| Formula | Symmetry | Theory | Result |
|---|---|---|---|
| CuP₂ | C2/c, No. 15 | r2SCAN | ε″ (interband, 3 eV) 16; ε″ (interband, 5 eV) 10 |
| Al₂ZnNi₂ | P3̄m1, No. 164 | r2SCAN | ε″ (interband, 3 eV) 9.6; ε″ (interband, 5 eV) 8.5 |
| MgHfIrGa | F-43m | r2SCAN | ε″ (interband, 0.5 eV) 15; ε″ (interband, 0.75 eV) 47; ε″ (interband, 1 eV) 32; ε″ (interband, 1.25 eV) 45; ε″ (interband, 1.5 eV) 22; ε″ (interband, 2 eV) 15 |
| YCoZn4 | F-43m | r2SCAN | ε″ (interband, 0.5 eV) 4.9; ε″ (interband, 0.75 eV) 26; ε″ (interband, 1 eV) 47; ε″ (interband, 1.25 eV) 49; ε″ (interband, 1.5 eV) 37; ε″ (interband, 2 eV) 30 |